When BaZn₃ [Pmmn, orthorhombic] is calculated with DFT-r2SCAN, the plasma energy (a) is 5.4 eV, the plasma energy (b) is 4.8 eV and the plasma energy (c) is 2.0 eV.
We ran DFT-r2SCAN on NaSr₄B₃N₆ [Im3̄m, cubic] and found that its mean longitudinal polar phonon is 48 meV.